Within r2SCAN, LiNbPt$_{2}$ (space group P4/mmm, tetragonal) ((001) biaxial strain, ε = -1%) is found to have a strain component in the direction normal to (001) of 1.360 %.
Within PBEsol, Co3PtNi2 (space group I41/amd) (-1.2% biaxial strain in the (001) plane) is found to have a strain component in the direction normal to (001) of 1.417 %.
Within r2SCAN, Cd$_{6}$LaSc (space group P4/mmm, tetragonal) ((001) biaxial strain, ε = +0.8%) is found to have a strain component in the direction normal to (001) of -1.169 %.
TaNi$_{4}$Al$_{5}$ (space group P4/mmm, tetragonal) ((001) biaxial strain, ε = +1%) was studied in r2SCAN, where its strain component in the direction normal to (001) equals -1.149 %.
BaCuGa$_{3}$ (space group I4mm, tetragonal) ((001) biaxial strain, ε = +2.4%) was studied in r2SCAN, where its strain component in the direction normal to (001) equals -2.357 %.
Within r2SCAN, PdCuAsO (space group P4/nmm, tetragonal) ((001) biaxial strain, ε = +1.5%) is found to have a strain component in the direction normal to (001) of -1.698 %.
PtCu$_{3}$ (space group P4/nmm, tetragonal) ((001) biaxial strain, ε = -2.4%) was studied in r2SCAN, where its strain component in the direction normal to (001) equals 4.387 %.
V5MnFe4 (space group P4/mmm) (+1.5% biaxial strain in the (001) plane) was studied in PBEsol, where its strain component in the direction normal to (001) equals -1.773 %.
Within r2SCAN, LaAlO (space group P4/nmm, tetragonal) ((001) biaxial strain, ε = +1%) is found to have a strain component in the direction normal to (001) of -0.557 %.
Within r2SCAN, YScSe (space group P4/nmm, tetragonal) ((001) biaxial strain, ε = +0.8%) is found to have a strain component in the direction normal to (001) of -0.465 %.
HfTiIr$_{4}$Zn$_{2}$ (space group I-4m2, tetragonal) ((001) biaxial strain, ε = -0.8%) was studied in r2SCAN, where its strain component in the direction normal to (001) equals 1.513 %.
Ti$_{2}$ZnGa (space group P4/mmm, tetragonal) ((001) biaxial strain, ε = +3.6%) was studied in r2SCAN, where its strain component in the direction normal to (001) equals -4.757 %.
CrFe$_{2}$Ni$_{5}$ (space group I4/mmm, tetragonal) ((001) biaxial strain, ε = -3%) was studied in PBEsol (remark: doubtful), where its strain component in the direction normal to (001) equals 2.970 %.
W$_{3}$MoCu$_{2}$Al$_{10}$ (space group P4/mmm, tetragonal) ((001) biaxial strain, ε = -1%) was studied in r2SCAN, where its strain component in the direction normal to (001) equals 0.445 %.
Within r²SCAN+D3(BJ), NbSiSe (space group P4/nmm, tetragonal) ((001) biaxial strain, ε = +0.8%) is found to have a strain component in the direction normal to (001) of -0.826 %.
Within r2SCAN, Ca2AuCu4As3 (space group P-4m2) (+1.2% biaxial strain in the (001) plane) is found to have a strain component in the direction normal to (001) of -1.298 %.
Within r2SCAN, CoNi$_{2}$Ga (space group P4/mmm, tetragonal) ((001) biaxial strain, ε = -1%) is found to have a strain component in the direction normal to (001) of 1.281 %.
In$_{3}$GaAs$_{3}$P (space group P4/mmm, tetragonal) ((001) biaxial strain, ε = +1.2%) was studied in r2SCAN, where its strain component in the direction normal to (001) equals -0.588 %.
Within r2SCAN, Nb$_{4}$Al$_{3}$ (space group I4/mmm, tetragonal) ((001) biaxial strain, ε = -3%) is found to have a strain component in the direction normal to (001) of 2.560 %.
PbFCl-type lanthanum fluorosulfide ((001) biaxial strain, ε = +0.5%) was studied in PBEsol, where its strain component in the direction normal to (001) equals -0.526 %.
GdMnRuGe$_{2}$ (space group I-4m2, tetragonal) ((001) biaxial strain, ε = +2%) was studied in PBEsol, where its strain component in the direction normal to (001) equals -1.808 %.
Within r2SCAN, ZrAl3-type Pd$_{3}$In ((001) biaxial strain, ε = -0.5%) is found to have a strain component in the direction normal to (001) of 0.748 %.
Within r2SCAN, Sc4In3N7 (space group I4/mmm) (+0.5% biaxial strain in the (001) plane) is found to have a strain component in the direction normal to (001) of -0.395 %.
Within r2SCAN, CaRuO$_{4}$ (space group I4$_{1}$/amd, tetragonal) ((001) biaxial strain, ε = -2%) is found to have a strain component in the direction normal to (001) of 1.278 %.
Within r2SCAN, ZrTi7Au2Ag2 (space group I4mm) (+0.75% biaxial strain in the (001) plane) is found to have a strain component in the direction normal to (001) of -1.045 %.
Within r2SCAN, Hf$_{3}$Ga$_{2}$ (space group P4/mbm, tetragonal) ((001) biaxial strain, ε = +2%) is found to have a strain component in the direction normal to (001) of -3.572 %.
Within PBEsol, Fe14CoNi (space group I4/mmm) (-1% biaxial strain in the (001) plane) is found to have a strain component in the direction normal to (001) of 1.093 %.
TaV$_{5}$Rh$_{2}$ (space group P-4m2, tetragonal) ((001) biaxial strain, ε = -1%) was studied in r2SCAN, where its strain component in the direction normal to (001) equals 0.613 %.
Within r2SCAN, Sc$_{2}$Ti$_{2}$Ni$_{7}$Pd$_{5}$ (space group I-42m, tetragonal) ((001) biaxial strain, ε = -1.5%) is found to have a strain component in the direction normal to (001) of 1.701 %.
Eu4Sb2O (space group I4/mmm) (+2.4% biaxial strain in the (001) plane) was studied in PBEsol, where its strain component in the direction normal to (001) equals -1.365 %.
Pt$_{3}$HgIn$_{2}$ (space group P4/mmm, tetragonal) ((001) biaxial strain, ε = +3%) was studied in r2SCAN, where its strain component in the direction normal to (001) equals -5.291 %.
Y$_{2}$Ni$_{4}$AlSi$_{3}$ (space group P-4m2, tetragonal) ((001) biaxial strain, ε = +1.6%) was studied in r2SCAN, where its strain component in the direction normal to (001) equals -1.632 %.